Simulation summary

Q: What does WC give for Co7Ni (Pmm2) (-0.75% biaxial strain in the (001) plane)?
A: The net spin moment is 1.5 μ_B/atom.

Q: What does LDA give for VPtTe4 (P2/m, no. 10) (shear strain of +6.75% between the [100] and [010] directions)?
A: The net spin moment is 0.3 μ_B/atom.

Task: estimate the PBEsol result for MnS (manganous sulfide) (P6_3/mmc, no. 194) (under 2.5 GPa).
Answer: net spin moment 0.0 μ_B/atom

Task: estimate the PBEsol result for FeCo4Ni3 (P3m1, no. 156) (shear strain of +3.6% between the [11-20] and [1-100] directions).
Answer: net spin moment 1.3 μ_B/atom